At the DFT (r2SCAN) level, the (10-1) surface of Rb2PaF7 (space group C2/c) (ending in F over Rb, from the bulk band edges) shows an electron affinity of 3.33 eV.
At the r2SCAN with HSE06 band edges level, Cu on the C site in orthorhombic Si2(CN2)N2 (space group Aea2) shows a transition level above valence band (-2/-3) of 4.10 eV and a transition level below conduction band (-2/-3) of 1.67 eV.
At the r2SCAN with HSE06 band edges level, Eu on the Sr site in distorted perovskite strontium hafnium sulfide shows a transition level above valence band (+1/0) of 0.95 eV and a transition level below conduction band (+1/0) of 1.37 eV.
At the DFT (r2SCAN) level, a random solid solution of ZnRh1.5Ga0.5O4 (space group Fd-3m) shows a mean nearest neighbour distances (Ga–O) of 2.00 Å and a mean nearest neighbour distances (Rh–O) of 2.05 Å.
At the hybrid DFT (HSE06) level, the Si self-interstitial in triclinic lanthanum disilicate (space group P1) (remark: further charges may be stable) shows a transition level above valence band (+4/+2) of 3.45 eV, a transition level below conduction band (+4/+2) of 2.71 eV, a transition level above valence band (+2/+1) of 4.67 eV, a transition level below conduction band (+2/+1) of 1.49 eV, a transition level above valence band (+1/0) of 4.72 eV and a transition level below conduction band (+1/0) of 1.44 eV.
At the DFT (r2SCAN) level, a random solid solution of Bi0.125Gd0.875VO4 (space group I41/amd) shows an energy of formation of -3.11 eV per atom.
At the r2SCAN with HSE06 band edges level, a Ge vacancy in monoclinic AuGeAs (space group C2) (in the growth regime where the defect forms most readily) (remark: further charges may be stable) shows a formation energy with Fermi level in mid gap of 1.96 eV.
At the DFT (r2SCAN) level, the (112) facet of Ruddlesden–Popper Ba3Sn2O7 (terminated by Ba (out of BaO) over O (out of BaO) and 2 O) shows a filled surface states above valence top of 0.33 eV and a tensile surface stress averaged over directions of 0.8 N/m.